First-principles data

1. trigonal sodium yttrium tin fluoride NaYSnF6 (P3, trigonal): r2SCAN meta-GGA V/N 13.2 Å^3/atom
2. gamma-TeO2: a calculation of effective masses (r2SCAN on HSE06's structure, without spin-orbit coupling) minimum eigenvalue of the hole effective-mass tensor 2.03 m₀, effective hole mass mh* along the direction of largest mass 5.32 m₀, separation ΔE between the top valence band and the next lower band at the hole band edge 0.57 eV, closest approach in energy of the next band to the lowest conduction band in the vicinity of the CBM 0.20 eV, smallest separation ΔE_min to the next band for near-edge hole states 0.32 eV
3. hexagonal potassium holmium sulfide KHoS2 (P6_3/mmc, hexagonal), temperature: 300, carriers: holes, doping: 19: perturbation theory (PBEsol) optical dielectric constant (AMSET input) 5.1
4. hexagonal cobalt silicide CoSi (P-62m, hexagonal): r2SCAN, from the Fermi surface mean intraband plasma frequency 5.33 eV
5. rhombohedral BaSbO3Se (R-3, rhombohedral): an independent-particle absorption spectrum (r2SCAN, shifted to HSE06's gap) high-frequency dielectric constant ε∞ in the independent-particle approximation 3.62, spread in the absorption edge across light polarizations 0.43 eV, calculated absorption onset relative to the band gap 0.30 eV
6. orthorhombic lead gallium niobium oxide Pb2GaNbO6 (Amm2, orthorhombic), spin polarization neglected: r2SCAN meta-GGA ΔHf -2.05 eV atom⁻¹
7. monoclinic Li2PoO3 (C2/m, monoclinic): r2SCAN, of the electrons alone RI 2.197, birefringence δ 0.364
8. Tl2CdTe2 (Cmc21): r2SCAN+rVV10 lowest optical phonon frequency at Γ 26 cm^-1, highest Γ-point phonon frequency including LO–TO splitting 151 cm^-1